Calculated properties

[PBEsol] Al2CoCuNi [P3m1, No. 156], Li_Cu center, substitution level 1/6: energy of substitution = 0.38 eV
[PBEsol] In5GaP5As [P3m1], Ge substituting for P (site 4 of 5), 1 in 20: energy of substitution = 1.28 eV
[r²SCAN+D3(BJ)-ATM] Al4As5Ga3P2 [I-4m2, No. 119], Zn_Al center (next to 2 As and 2 P), substitution level 1/8: energy of substitution = 1.43 eV
[BLYP] 4H-Ag, Ca_Ag center (site 2 of 2), substitution level 1/36 (remark: doubtful: it includes the strain energy of another functional's geometry): energy of substitution = -1.16 eV
[PBEsol] ordered Sc0.625Al0.375N [P2/m, No. 10], P_N center (site 2 of 4), substitution level 1/16: energy of substitution = 4.43 eV
[PET-OMat-S+D3(BJ) (machine-learned potential)] ilmenite CdO3Sn, P_Cd center, substitution level 1/8: energy of substitution = 1.23 eV
[LDA] Au2BiCu2Sn [I4mm, No. 107], Zn_Au center (next to 1 Au, 4 Bi, 4 Cu and 1 Sn), substitution level 1/10 (remark: doubtful: it includes the strain energy of another functional's geometry): energy of substitution = 0.10 eV
[HSE06] Zn6SeTe5 [Cm], Hg substituting for Zn (site 3 of 6), 1 in 18 (remark: doubtful: it includes the strain energy of another functional's geometry): energy of substitution = 0.86 eV